DFT results

At the TASK on r2SCAN geometries level, cubic ZnS (F-43m) doped with Br on 3.12% of the S sites (8.0×10²⁰ cm⁻³) (neutral dopants on a regular lattice, r2SCAN cell of the dopant-free crystal, SOC off) (remark: the same calculation in HSE06 missed its lab check; the sampled k-points may miss some valleys) shows an absorption-edge blueshift for the pristine host with as many added electrons and a uniform compensating background of 0.941 eV, an electron optical effective mass (undoped host, same electron concentration, jellium background) of 0.483 m0 and a Drude plasma frequency of the pristine host with the same electron concentration and a uniform compensating background of 1.51 eV.
According to TASK on r2SCAN geometries, MgZnO2 (Pmc21) with Sb on 3.12% of the Zn sites (6.6×10²⁰ cm⁻³) (ordered alloy, periodic array of neutral dopants, at the undoped r2SCAN lattice, site symmetry m, no spin-orbit coupling) (remark: the same calculation in HSE06 missed its lab check; another form is close in energy, and other methods may prefer it) has an increase in the optical gap ΔEg,opt (undoped host, rigid bands, equal electron density) of 0.695 eV, an optical effective mass m*_opt from rigidly filling the undoped host's conduction band with as many electrons of 0.459 m0 and an unscreened plasma energy of the undoped host in the rigid-band approximation at the same electron concentration of 1.41 eV.
According to r2SCAN, ZnTe (F-43m) with Br on 3.12% of the Te sites (5.6×10²⁰ cm⁻³) (periodic array of neutral dopants, at the undoped r2SCAN+rVV10 lattice, no spin-orbit coupling) (remark: the same calculation in HSE06 missed its lab check) has an increase in the optical gap ΔEg,opt (undoped host, rigid bands, equal electron density) of 0.631 eV, an optical effective mass m*_opt from rigidly filling the undoped host's conduction band with as many electrons of 0.251 m0 and an unscreened plasma energy of the undoped host in the rigid-band approximation at the same electron concentration of 1.75 eV.